Computed values

glassy SiAlOxNy (Si:Al = 83:17, O:N = 39:61); r²SCAN with HSE06's shift (remark: a learned potential made the glass); theoretical Tauc gap: 5.00 eV; refractive index at 633 nm: 1.842
melt-quenched amorphous B15Co62Nb16Zr7; r²SCAN (remark: a learned potential made the glass); density: 8.345 g/cm³; mean coordination: 12.1; mean bond length: 2.556 Å; formation energy: -0.0610 eV/atom
glassy Ge28Sb24Se28Te20; r²SCAN with HSE06's shift (remark: a learned potential made the glass); refractive index at 1550 nm: 4.232
glassy Ga19Te81; r²SCAN+rVV10 (remark: a learned potential made the glass); density: 5.483 g/cm³; Young's modulus: 20.5 GPa; mean coordination: 2.70; mean bond length: 2.730 Å; formation energy: -0.0781 eV/atom